DFT results

monoclinic PtGe₂Te₂S₂ (C2/m)
functional: r²SCAN+rVV10
valence-band density-of-states effective mass: 1.1 mₑ
effective density of states at the valence band edge at 300 K: 3.1e+19 cm⁻³
splitting of the top two valence bands: 0.29 eV

monoclinic CaAtBr (C2/m)
functional: r²SCAN+rVV10
valence-band density-of-states effective mass: 3.6 mₑ
effective density of states at the valence band edge at 300 K: 1.7e+20 cm⁻³
splitting of the top two valence bands: 0.02 eV

orthorhombic C₁₈H₁₀FeN₆Ni (Pnnm)
functional: r²SCAN+rVV10
valence-band density-of-states effective mass: 4.8 mₑ
effective density of states at the valence band edge at 300 K: 2.6e+20 cm⁻³
splitting of the top two valence bands: 0.00 eV

triclinic BaAu₂F₁₂ (P1)
functional: r²SCAN+rVV10
valence-band density-of-states effective mass: 7.7 mₑ
effective density of states at the valence band edge at 300 K: 5.4e+20 cm⁻³
splitting of the top two valence bands: 0.09 eV

AgBr2Cl5 (P1)
functional: r²SCAN+rVV10
valence-band density-of-states effective mass: 3.5 mₑ
effective density of states at the valence band edge at 300 K: 1.7e+20 cm⁻³
splitting of the top two valence bands: 0.46 eV

triclinic MgNiCo₅O₁₂ (P1)
functional: r²SCAN+U+rVV10
valence-band density-of-states effective mass: 14 mₑ
effective density of states at the valence band edge at 300 K: 1.4e+21 cm⁻³
energy separation to the next valence band of the same spin: 0.01 eV

orthorhombic LuTeCl (Pmmn)
functional: r²SCAN+rVV10
valence-band density-of-states effective mass: 0.89 mₑ
effective density of states at the valence band edge at 300 K: 2.1e+19 cm⁻³
splitting of the top two valence bands: 0.85 eV

NbBr3 (P-1)
functional: r²SCAN+rVV10
valence-band density-of-states effective mass: 3.5 mₑ
effective density of states at the valence band edge at 300 K: 1.6e+20 cm⁻³
splitting of the top two valence bands: 1.09 eV

CuAl2Cl8 (P21/c)
functional: r²SCAN+rVV10
valence-band density-of-states effective mass: 8.8 mₑ
effective density of states at the valence band edge at 300 K: 6.5e+20 cm⁻³
energy separation to the next valence band of the same spin: 0.00 eV
energy spacing ΔE between the α- and β-spin valence-band tops: 0.02 eV

monoclinic Ti(SO₄)₂·2H₂O (P2₁/c)
functional: r²SCAN+rVV10
valence-band density-of-states effective mass: 5.6 mₑ
effective density of states at the valence band edge at 300 K: 3.3e+20 cm⁻³
splitting of the top two valence bands: 0.00 eV

monoclinic ScAlCl₆ (C2)
functional: r²SCAN+rVV10
valence-band density-of-states effective mass: 3.1 mₑ
effective density of states at the valence band edge at 300 K: 1.3e+20 cm⁻³
splitting of the top two valence bands: 0.07 eV

monoclinic Pb₂TcBr₈ (C2/m)
functional: r²SCAN+rVV10
valence-band density-of-states effective mass: 6.1 mₑ
effective density of states at the valence band edge at 300 K: 3.7e+20 cm⁻³
energy separation to the next valence band of the same spin: 0.01 eV

triclinic GaS₂ (P1̄)
functional: r²SCAN+rVV10
valence-band density-of-states effective mass: 5.0 mₑ
effective density of states at the valence band edge at 300 K: 2.8e+20 cm⁻³
splitting of the top two valence bands: 1.55 eV

AgHBr3 (P-1)
functional: r²SCAN+rVV10
valence-band density-of-states effective mass: 3.1 mₑ
effective density of states at the valence band edge at 300 K: 1.4e+20 cm⁻³
splitting of the top two valence bands: 0.02 eV

monoclinic SbNSe (P2₁/c)
functional: r²SCAN+rVV10
valence-band density-of-states effective mass: 3.6 mₑ
effective density of states at the valence band edge at 300 K: 1.7e+20 cm⁻³
splitting of the top two valence bands: 0.00 eV

monoclinic C₅H₅CuN₆O (P2₁/c)
functional: r²SCAN+rVV10
valence-band density-of-states effective mass: 4.2 mₑ
effective density of states at the valence band edge at 300 K: 2.2e+20 cm⁻³
splitting of the top two valence bands: 0.00 eV

monoclinic KVOBr₄ (C2)
functional: r²SCAN+rVV10
valence-band density-of-states effective mass: 9.3 mₑ
effective density of states at the valence band edge at 300 K: 7.2e+20 cm⁻³
splitting of the top two valence bands: 0.11 eV

monoclinic Pb₈O₅(PO₄)₂ (C2/m)
functional: r²SCAN+rVV10
valence-band density-of-states effective mass: 6.4 mₑ
effective density of states at the valence band edge at 300 K: 4.1e+20 cm⁻³
splitting of the top two valence bands: 0.00 eV

orthorhombic Lu(OH)₂Br (Pnma)
functional: r²SCAN+rVV10
valence-band density-of-states effective mass: 3.8 mₑ
effective density of states at the valence band edge at 300 K: 1.8e+20 cm⁻³
splitting of the top two valence bands: 0.00 eV

monoclinic InIrO₄ (P2₁/c)
functional: HSE06
valence-band density-of-states effective mass: 1.5 mₑ
effective density of states at the valence band edge at 300 K: 4.8e+19 cm⁻³

triclinic BeSb₂F₁₂ (P1)
functional: r²SCAN+rVV10
valence-band density-of-states effective mass: 19 mₑ
effective density of states at the valence band edge at 300 K: 2e+21 cm⁻³
splitting of the top two valence bands: 0.03 eV

monoclinic Co₅(TeO₃)₄Br₂ (C2/c)
functional: r²SCAN+U+rVV10
valence-band density-of-states effective mass: 4.4 mₑ
effective density of states at the valence band edge at 300 K: 2.3e+20 cm⁻³
energy separation to the next valence band of the same spin: 0.03 eV

orthorhombic YTeBr (Pmmn)
functional: r²SCAN+rVV10
valence-band density-of-states effective mass: 1.0 mₑ
effective density of states at the valence band edge at 300 K: 2.6e+19 cm⁻³
splitting of the top two valence bands: 0.48 eV

monoclinic LiTeO₂Cl (P2₁/m)
functional: r²SCAN+rVV10
valence-band density-of-states effective mass: 4.6 mₑ
effective density of states at the valence band edge at 300 K: 2.4e+20 cm⁻³
splitting of the top two valence bands: 0.46 eV